Within DFT (PBEsol), BaYLiSe3 (P21/m) is found to have a mean distance from Li to its 6 nearest neighbours of 2.630 Å.